Calculated properties

compound	space group	system	functional	remark	result
AgNi2VS4	P-42m	-	v2-sregTM	-	spin polarisation near the Fermi level -82.41 %; maximum local spin moment 0.630 μB
Ba₂RuPbS₆	P4/mmm	pressure: 3 GPa	mBEEF	doubtful	spin polarisation near the Fermi level -55.52 %
V₂Sn₃S₆Se₄	P3m1	+3% [112̄0] uniaxial strain	LDA	-	spin polarisation near the Fermi level 68.65 %; maximum local spin moment 1.260 μB
Mn6NiBi2	P-62m	-2% biaxial strain in the (10-10) plane	GGA-PBEsol	doubtful	spin polarisation near the Fermi level 20.92 %
VMo₂TaO₈	P3m1	-	r²SCAN+rVV10	-	spin polarisation near the Fermi level -46.35 %; maximum local spin moment 0.920 μB
CeAuOS	Cmme	-	GGA-PBEsol	-	spin polarisation near the Fermi level 77.55 %; maximum local spin moment 0.728 μB
Au₅Ni₄	C2/m	-	mBEEF	doubtful	spin polarisation near the Fermi level -58.21 %
SrRhAg₂F₈	I4̄m2	pressure: 8 GPa	r²SCAN	-	spin polarisation near the Fermi level 85.77 %; maximum local spin moment 1.024 μB
MnPt₄Fe₅	P4/m	-	GGA-PBEsol	-	spin polarisation near the Fermi level -34.81 %
Mn₅Fe₂Co₃	P4/mmm	-1% equibiaxial strain in (100)	GGA-PBEsol	-	spin polarisation near the Fermi level 77.98 %; maximum local spin moment 2.618 μB; E_strain 1.945 meV per atom; mean in-plane normal stress in the tension-positive convention -2.783 GPa
CuGeF₆	P3̄	-	GGA-PBEsol	doubtful	spin polarisation near the Fermi level -37.88 %; maximum local spin moment 0.650 μB; relative energy vs. R3̄ ordering 157.2 meV per atom
VRu₄Ge₃	I4/mmm	-	LDA	doubtful	spin polarisation near the Fermi level 71.09 %
Cs2VCl5Br	I4mm	-	r²SCAN	-	spin polarisation near the Fermi level 100 %; maximum local spin moment 1.106 μB
AuNi₂IO₆	R3	lattice parameters set to AgNi₂IO₆ values	GGA-PBEsol	doubtful	spin polarisation near the Fermi level -37.31 %
V9O17	P-1	-	r²SCAN	-	spin polarisation near the Fermi level 99.74 %
TiTaCr₂C₄	R3̄m	lattice parameters set to ZrTaCr₂C₄ values	GGA-PBEsol	-	spin polarisation near the Fermi level 47.42 %
VClBr₃	Pmn2₁	pressure: 1.5 GPa	r²SCAN+D3(BJ)	-	spin polarisation near the Fermi level 100 %
CeIrAl₄Ge₂	P4/mmm	-	r²SCAN	-	spin polarisation near the Fermi level 64.52 %; maximum local spin moment 1.027 μB
FePt₆Ag	P4/mmm	-	GGA-PBEsol	-	spin polarisation near the Fermi level -12.32 %; maximum local spin moment 3.166 μB; orbital magnetic moment of the most magnetic element 0.048 μB
CrRu₅Si₄	P4/mmm	-	r²SCAN+rVV10	not the ground state; doubtful	spin polarisation near the Fermi level 62.40 %
Ce2Ir3PdSi4	P-4m2	at 7.5 GPa	r²SCAN	-	spin polarisation near the Fermi level 29.47 %; maximum local spin moment 0.599 μB
MoRu₄Ge₃	I4/mmm	-	r²SCAN	doubtful	spin polarisation near the Fermi level 66.60 %
In₃TiSn₂O₆	C2/c	-	BEEF-vdW	doubtful	spin polarisation near the Fermi level 3.13 %; maximum local spin moment 0.463 μB
V₃NiN	Pm3̄m	lattice parameters set to V₃PtN values	HSE06	-	spin polarisation near the Fermi level 17.81 %; maximum local spin moment 0.845 μB
LaCeNi₂Bi₂	P4̄m2	-	GGA-PBEsol	-	spin polarisation near the Fermi level 76.90 %; maximum local spin moment 0.675 μB
CoPt₃Fe₁₂	P4/mmm	-	GGA-PBEsol	-	spin polarisation near the Fermi level -40.37 %; maximum local spin moment 2.802 μB
Co₂Ga₂Se₅	P3̄m1	pressure: 3 GPa	r²SCAN+rVV10	-	spin polarisation near the Fermi level 99.37 %; maximum local spin moment 1.148 μB
CoNiCl₆	P3̄1m	+1% [0001] uniaxial strain	r²SCAN+rVV10	-	spin polarisation near the Fermi level 99.12 %; maximum local spin moment 1.025 μB
Fe₂Al₃	I4/mmm	-	r²SCAN	-	spin polarisation near the Fermi level -41.46 %
TiNbO₄	I4̄m2	-	EV93	-	spin polarisation near the Fermi level 81.11 %; maximum local spin moment 0.499 μB
UNi₄Sn	F4̄3m	-	GGA-PBEsol	-	spin polarisation near the Fermi level 50.97 %; maximum local spin moment 1.016 μB
TlRhCrO6	P312	-	rSCAN	-	spin polarisation near the Fermi level -24.69 %